Calculated properties

formula & space group & system & functional & remark & result & lab value \\
\hline
Hf2O10Zr3 & #12 & +1.5% shear strain between [001] and [010] & r²SCAN & - & mean electron effective mass 0.94 electron masses & - \\
CHf5N4 & #166 & - & SevenNet-l3i5 (machine-learned potential) & - & shear modulus (Hill average) 126.5 GPa; Young's modulus (Hill average) 325.8 GPa; elastic constant C11 421.0 GPa; elastic constant C12 173.8 GPa; elastic constant C13 180.5 GPa; elastic constant C33 394.7 GPa & - \\
S3SbTl3 & #160 & +2.25% uniaxial strain along [11-20] & GGA-PBEsol & - & energy relative to the unstrained cell 1.134 meV/atom; uniaxial stress, positive in tension 0.573 GPa & - \\
Hg6SSe2Te3 & #156 & - & GGA-PBEsol & doubtful & volume 31.2 Å³ per atom & - \\
Sn & Fd-3m & at 8 GPa & TPSS & doubtful: the gap is so narrow that the bands may be crossed or inverted & theoretical band gap 0.08 eV & Sn (α, Fd-3m) at ambient pressure: band gap 0.0 eV (0 K) \\
HfV & #187 & - & GGA-PBEsol & - & formation energy 0.39 eV per atom & - \\
Ba3CdF8 & #6 & -1.2% uniaxial strain along [100] & GGA-PBEsol & - & lattice constant a 6.534 Å; lattice constant b 3.988 Å; lattice constant c 7.557 Å; density 5.714 g/cm³; mean distance to the nearest neighbour 2.430 Å; shortest distance from Ba to its first shell of neighbours 2.490 Å & - \\
Fe2PdNi9 & Cmmm & - & GGA-PBEsol & - & volume 10.9 Å³ per atom & - \\
Mg2S6TiZr & #146 & -1% uniaxial strain along [11-20] & GGA-PBE & - & lattice constant a 6.357 Å; lattice constant c 17.52 Å; density 3.110 g/cm³; mean distance to the nearest neighbour 2.471 Å; shortest distance from Ti to its first shell of neighbours 2.392 Å; longest distance from Ti to its first shell of neighbours 2.515 Å & - \\
MoS2 & - & sheet, +1.6% uniaxial strain in its plane, at right angles to a shortest lattice vector & GGA-PBE & - & ionization potential 5.91 eV & - \\
B2 CoAl & Pm-3m & +0.75% uniaxial strain along [001] & GGA-PBE & - & theoretical band gap 0.00 eV & unstrained CoAl (Pm-3m): band gap 0 eV (metallic, no gap) \\
Hf2NbO8Zr & #25 & +2% biaxial strain in the (001) plane & GGA-PBE & - & lattice constant a 3.663 Å; lattice constant b 3.663 Å; lattice constant c 10.32 Å; density 8.024 g/cm³; mean distance to the nearest neighbour 2.082 Å; shortest distance from O to its first shell of neighbours 2.065 Å & - \\